According to r2SCAN+rVV10, monoclinic H$_{2}$OZn (P2$_{1}$) has a crystallographic density D$_{x}$ of 3.13 g/cm³, an energy above the convex hull of competing phases of 68 meV/atom and a cohesive energy E$_{c}$ of 3.07 eV per atom.
According to r²SCAN, monoclinic Cu$_{2}$Se$_{3}$Zr (C2/m) has a crystallographic density D$_{x}$ of 5.94 g/cm³, an energy above the convex hull of competing phases of -20 meV/atom and a cohesive energy E$_{c}$ of 4.40 eV per atom.
According to r2SCAN+D4, NbTeCl (C2/m) has a crystallographic density D$_{x}$ of 5.68 g/cm³, an energy above the convex hull of competing phases of 12 meV/atom and a density of states at the Fermi level of 0.13 per eV per atom.
According to r²SCAN, rhombohedral B$_{3}$NiSc (R-3m) has a crystallographic density D$_{x}$ of 4.86 g/cm³, an energy above the convex hull of competing phases of 110 meV/atom, a cohesive energy E$_{c}$ of 5.99 eV per atom and a density of states at the Fermi level of 0.35 per eV per atom.
According to r2SCAN+rVV10, monoclinic Ge$_{17}$Se$_{2}$ (P2$_{1}$/m) has a crystallographic density D$_{x}$ of 5.27 g/cm³, an energy above the convex hull of competing phases of 26 meV/atom and a cohesive energy E$_{c}$ of 3.94 eV per atom.
According to r²SCAN, monoclinic B$_{8}$CoFe$_{3}$ (Pm) has a crystallographic density D$_{x}$ of 6.09 g/cm³, an energy above the convex hull of competing phases of 75 meV/atom, a cohesive energy E$_{c}$ of 5.79 eV per atom and a density of states at the Fermi level of 0.23 per eV per atom.
According to GGA-PBEsol, cubic AuInMg (F-43m) has a crystallographic density D$_{x}$ of 8.41 g/cm³, an energy above the convex hull of competing phases of -8 meV/atom and a density of states at the Fermi level of 0.39 per eV per atom.
According to r2SCAN+rVV10, triclinic CsS$_{5}$Se$_{4}$ (P1) has a crystallographic density D$_{x}$ of 3.41 g/cm³ and a cohesive energy E$_{c}$ of 2.94 eV per atom.
At the r²SCAN level, tetragonal AsCaPt (I4$_{1}$md) shows a crystallographic density D$_{x}$ of 8.08 g/cm³, an energy above the convex hull of competing phases of -73 meV/atom, a cohesive energy E$_{c}$ of 4.70 eV per atom and a density of states at the Fermi level of 0.30 per eV per atom.
According to r2SCAN+U, perovskite FeO$_{3}$Sr has a crystallographic density D$_{x}$ of 5.57 g/cm³, an energy above the convex hull of competing phases of -10 meV/atom and a density of states at the Fermi level of 0.11 per eV per atom. Experimentally, it has a density of 5.488 g/cm³ (perovskite, from unit-cell volume).
According to r2SCAN+rVV10, rhombohedral CdGaPS (R3m) has a crystallographic density D$_{x}$ of 4.57 g/cm³, an energy above the convex hull of competing phases of 36 meV/atom and a cohesive energy E$_{c}$ of 3.36 eV per atom.
At the r²SCAN level, tetragonal AuPt$_{3}$Si (P4/nmm) shows a crystallographic density D$_{x}$ of 17.00 g/cm³, an energy above the convex hull of competing phases of 8 meV/atom, a cohesive energy E$_{c}$ of 5.48 eV per atom and a density of states at the Fermi level of 0.33 per eV per atom.
At the r²SCAN level, Ni2ZrAl (Fm-3m) shows a crystallographic density D$_{x}$ of 6.95 g/cm³, an energy above the convex hull of competing phases of 31 meV/atom, a cohesive energy E$_{c}$ of 5.25 eV per atom and a density of states at the Fermi level of 0.78 per eV per atom.
At the HSE06 level, CuHf3V8O24 (P-1) shows a crystallographic density D$_{x}$ of 4.77 g/cm³ and an energy above the convex hull of competing phases of 40 meV/atom.
According to vdW-DF-cx, GaSiSe (R-3m) has a crystallographic density D$_{x}$ of 4.22 g/cm³ and an energy above the convex hull of competing phases of 7 meV/atom.
According to r²SCAN, Na2La2Cd4As2Se3S2 (R3m) has a crystallographic density D$_{x}$ of 5.00 g/cm³, an energy above the convex hull of competing phases of 47 meV/atom, a cohesive energy E$_{c}$ of 3.46 eV per atom and a density of states at the Fermi level of 0.01 per eV per atom.
At the r2SCAN+rVV10 level, Ba4Te3Br (I4/mmm) shows a crystallographic density D$_{x}$ of 5.10 g/cm³, an energy above the convex hull of competing phases of 4 meV/atom, a cohesive energy E$_{c}$ of 4.31 eV per atom and a density of states at the Fermi level of 0.30 per eV per atom.
According to r²SCAN, hexagonal BaO (P6$_{3}$/mmc) has a crystallographic density D$_{x}$ of 5.12 g/cm³, an energy above the convex hull of competing phases of 42 meV/atom and a cohesive energy E$_{c}$ of 5.16 eV per atom. Experimentally, BaO (Fm-3m) has a cohesive energy of 983 kJ/mol, or 5.09 eV per atom (298.15 K, enthalpy of atomisation at 298 K). Experimentally, BaO (halite, Fm-3m) has a density of 6.09 g/cm³ (calculated from molar volume).
At the r²SCAN level, Th4Te5 (I4/m) shows a crystallographic density D$_{x}$ of 8.61 g/cm³, an energy above the convex hull of competing phases of 25 meV/atom, a cohesive energy E$_{c}$ of 5.21 eV per atom and a density of states at the Fermi level of 0.76 per eV per atom.
At the r²SCAN level, trigonal CsLuO$_{8}$W$_{2}$ (P-3m1) shows a crystallographic density D$_{x}$ of 5.29 g/cm³, an energy above the convex hull of competing phases of 13 meV/atom and a cohesive energy E$_{c}$ of 6.37 eV per atom.
According to r²SCAN, trigonal Hf$_{2}$Li$_{2}$MgN$_{4}$ (P3m1) has a crystallographic density D$_{x}$ of 7.51 g/cm³, an energy above the convex hull of competing phases of 89 meV/atom and a cohesive energy E$_{c}$ of 5.52 eV per atom.
At the r²SCAN level, monoclinic CsGaGeO$_{6}$Ti (C2) shows a crystallographic density D$_{x}$ of 3.13 g/cm³, an energy above the convex hull of competing phases of 88 meV/atom and a cohesive energy E$_{c}$ of 5.24 eV per atom.
According to r²SCAN, rock-salt SnTe (Fm-3m) has a crystallographic density D$_{x}$ of 6.33 g/cm³, an energy above the convex hull of competing phases of -31 meV/atom and a cohesive energy E$_{c}$ of 3.03 eV per atom. As measured, it has a density of 6.15 g/cm³ (solid at the melting point) and a cohesive energy of 568 kJ/mol (heats of formation).
At the r²SCAN level, triclinic Ge$_{2}$NbO$_{6}$Ti (P1) shows a crystallographic density D$_{x}$ of 4.22 g/cm³, an energy above the convex hull of competing phases of 158 meV/atom and a cohesive energy E$_{c}$ of 5.85 eV per atom.